formula & method & remark & thermochemical threshold energy at 0 K [eV] \\
\hline
dissociative attachment process e + PtF$_5$ → F + PtF$_4$⁻ in the gas phase & CCSD(T)//ωB97X-D3(BJ) & not checked against measurements & -4.06 \\
the gas-phase dissociative ionization e⁻ + WCl5(NEt2) → WCl5⁺ + NEt2 + 2 e⁻ & r2SCAN-D4//ωB97X-D3(BJ) & not checked against measurements & 10.52 \\
the gas-phase ion-pair formation e⁻ + WOCl4(AsH3) → WCl4(AsH3)⁺ + O⁻ + e⁻ & CCSD(T)//ωB97X-D3(BJ) & not checked against measurements; some of this molecule's thresholds have a large triples correction & 12.26 \\
the gas-phase dissociative electron attachment e⁻ + Nb(CF3)Cl4 → NbCl4⁻ + CF3 & r2SCAN-D4//ωB97X-D3(BJ) & not checked against measurements & -0.90 \\